{"formula": "PbZnTe2", "sg": "R3m", "xc": "DD-r²SCANH", "calculated smallest direct gap [eV]": 1.451}
{"formula": "Mg6Te5Se", "sg": "C2/m", "case": "-3.6% uniaxial strain along [010]", "xc": "HSE06", "calculated smallest direct gap [eV]": 1.383, "hole mass (harmonic mean over directions) [m_e]": 0.320, "energy relative to the unstrained cell [meV/atom]": 9.463, "uniaxial stress, positive in tension [GPa]": -3.428}
{"formula": "LaYTa2O8", "sg": "C2", "xc": "PBEsol", "calculated smallest direct gap [eV]": 4.036}
{"formula": "PbBiSbB2O7", "sg": "R3", "xc": "HSE06", "calculated smallest direct gap [eV]": 3.826, "hole mass (harmonic mean over directions) [m_e]": 0.617}
{"formula": "Cd2ZnSSe2", "sg": "Cmc21", "case": "+1.2% uniaxial strain along [100]", "xc": "r²SCAN50", "calculated smallest direct gap [eV]": 4.512}
{"formula": "RbHg2GaTe4", "sg": "I222", "xc": "evGW@r²SCAN", "calculated smallest direct gap [eV]": 2.449}
{"formula": "chalcopyrite ZnGeAs2", "case": "+1% biaxial strain in the (100) plane", "experiment": "unstrained ZnGeAs2 (chalcopyrite, I-42d): band gap 1.15 eV (300 K)", "xc": "HSE06", "calculated smallest direct gap [eV]": 0.951, "energy relative to the unstrained cell [meV/atom]": 1.492, "mean in-plane stress, positive in tension [GPa]": 1.109}
{"formula": "ordered Hg0.5Zn0.5Se0.875Te0.125", "sg": "P3m1", "xc": "ωB97X", "calculated smallest direct gap [eV]": 3.700}
{"formula": "ScCa2TaO6", "sg": "Fm-3m", "case": "on the lattice of ScPb2TaO6", "xc": "HSE06", "calculated smallest direct gap [eV]": 4.674}
{"formula": "CI3F", "sg": "Pnma", "case": "at 6 GPa", "xc": "HSE06+D3(BJ)", "calculated smallest direct gap [eV]": 2.533}
{"formula": "Y3Ta2N5O2", "sg": "I4/mmm", "case": "on the lattice of La3Ta2N5O2", "xc": "HSE06", "calculated smallest direct gap [eV]": 1.545}
{"formula": "ordered Zn0.8Hg0.2S0.8Te0.2", "sg": "Cm", "xc": "HSE06", "calculated smallest direct gap [eV]": 1.204}